{"compound": "CaYCuS3", "space_group": "Cmcm", "system": "holes", "method": "r2SCAN with spin–orbit coupling", "max. power factor/τ (Seebeck magnitude ≥ 100 μV/K, T = 300 K) [×10¹⁰ W/(m K² s)]": 10}
{"compound": "Cs₃Cr₂Br₇", "space_group": "No. 139", "method": "r2SCAN", "spin wave stiffness D [meV Å²]": 141, "micromagnetic exchange constant [pJ/m]": 1.1}
{"compound": "Ti₂VPt₅", "space_group": "No. 72", "method": "r2SCAN", "V quadrupolar asymmetry parameter η_Q": 0.14}
{"compound": "Fe2CoCuN", "space_group": "P4/mmm", "method": "r2SCAN with spin–orbit coupling", "MCA constant [MJ/m³]": 1.31, "magnetocrystalline anisotropy energy [meV per magnetic atom]": 0.15, "magnetic anisotropy field H_K [T]": 2.2, "magnetic hardness parameter κ": 0.85}
{"compound": "BaSr₃Mg₂", "space_group": "No. 123", "method": "r2SCAN", "density of states at the Fermi level [per eV per atom]": 0.61}
{"compound": "MgAu(110) (Pm-3m) on Cu₃NbS₄(110) (P-43m)", "method": "r2SCAN+rVV10", "interface dipole [eV]": -1.61}
{"compound": "MnBr2Cl2", "space_group": "C2/c", "method": "r2SCAN with spin–orbit coupling", "μ_orb of Mn (spins ∥ [401]) [μB]": 0.015, "μ_orb of Br (spins ∥ [401]) [μB]": -0.007, "Mn orbital moment for magnetization along [0.04 0 1] [μB]": 0.013}
{"compound": "Zr₅FePt₂", "space_group": "No. 55", "method": "r2SCAN", "V_zz(Pt) [×10²¹ V/m²]": 21.7, "Pt quadrupolar asymmetry parameter η_Q": 0.23}
{"compound": "Hf₂FeCo₂", "space_group": "No. 71", "method": "r2SCAN with spin–orbit coupling", "orbital moment μ_L of Hf for b-axis magnetisation [μB]": 0.002, "Hf orbital moment for magnetization along the c axis [μB]": -0.019}
{"compound": "NaZn(CO₃)(OH)", "space_group": "No. 7", "system": "free holes", "method": "HSE06 with spin–orbit coupling", "maximum S²σ/τ at 600 K [×10¹⁰ W/(m K² s)]": 29}
{"compound": "NiCo₃Cr₈S₁₆", "space_group": "No. 160", "method": "r2SCAN", "paramagnetic Curie temperature θ_p [K]": -194}
{"compound": "SiO₂(100) (I-42d) on TiNiSn(110) (F-43m)", "method": "r2SCAN+rVV10", "W_sep [J/m²]": 1.41, "interface dipole [eV]": 0.63}
{"compound": "YIr₃Si₇", "space_group": "No. 167", "method": "r2SCAN", "V_zz(Ir) [×10²¹ V/m²]": -13.1, "Ir quadrupolar asymmetry parameter η_Q": 0.62, "absolute value of eQV_zz/h at the iridium nucleus [MHz]": 259, "position of the highest-frequency peak in the iridium NQR spectrum [MHz]": 138}
{"compound": "Pt9AuAl2", "space_group": "P4/mmm", "system": "197Au Mössbauer spectrum", "method": "r2SCAN", "nuclear quadrupole splitting of Au [mm/s]": 0.38, "V_zz(Au) [×10²¹ V/m²]": 3.59, "Au quadrupolar asymmetry parameter η_Q": 0.00}
{"compound": "Ca₇Au₃", "space_group": "No. 186", "method": "r2SCAN", "V_zz(Au) [×10²¹ V/m²]": 12.6, "Au quadrupolar asymmetry parameter η_Q": 0.55, "absolute value of eQV_zz/h at the gold nucleus [MHz]": 167, "position of the highest-frequency peak in the gold NQR spectrum [MHz]": 87.8}
{"compound": "CoPt₅", "space_group": "No. 65", "method": "r2SCAN", "avg. Im ε_inter for λ from 800 to 2500 nm": 68}